Calculated properties

1. Zr3Pd3Bi4 in I-43d: r2SCAN+rVV10 crystal density 10.80 g/cm^3, formation energy with respect to competing phases 65 meV per atom, cohesion energy 4.66 eV/atom
2. Mn15CrO24 in R-3: r2SCAN+U crystal density 4.95 g/cm^3, formation energy with respect to competing phases 2 meV per atom
3. PdPtF6 in R-3: GGA-PBE crystal density 6.09 g/cm^3, formation energy with respect to competing phases -68 meV per atom, cohesion energy 3.31 eV/atom
4. ReGa4 in P4/mmm: r²SCAN crystal density 8.39 g/cm^3, formation energy with respect to competing phases 321 meV per atom, cohesion energy 3.60 eV/atom, DOS at E_F 0.34 per eV per atom
5. NiCrF6 in R-3: GGA-PBE crystal density 3.82 g/cm^3, formation energy with respect to competing phases -37 meV per atom, cohesion energy 4.17 eV/atom, DOS at E_F 0.43 per eV per atom
6. Ca4SnSBr2 in Cccm: r2SCAN+rVV10 crystal density 3.46 g/cm^3, formation energy with respect to competing phases 82 meV per atom, cohesion energy 3.99 eV/atom
7. Fe2CoSi in R-3m: r²SCAN crystal density 7.62 g/cm^3, cohesion energy 4.99 eV/atom, DOS at E_F 0.70 per eV per atom
8. SrMn2O4 in Ama2: r2SCAN+rVV10 crystal density 5.38 g/cm^3, formation energy with respect to competing phases 42 meV per atom, cohesion energy 5.36 eV/atom
9. Cs2KAuF6 in P4/mmm: r2SCAN+rVV10 crystal density 5.12 g/cm^3, cohesion energy 3.52 eV/atom
10. YTa2B3 in Cmcm, no spin: GGA-PBE crystal density 9.82 g/cm^3, cohesion energy 7.22 eV/atom, DOS at E_F 0.38 per eV per atom
11. Li2AlMoO4 in P2/c: HSE crystal density 4.95 g/cm^3
12. Ba(OH)2·H2O in Pm: r2SCAN+rVV10 crystal density 4.19 g/cm^3, formation energy with respect to competing phases 40 meV per atom, cohesion energy 4.13 eV/atom; vs measured: Ba(OH)2(H2O) (phase not stated): density = 3.743 g/cm³ (powder, relative density)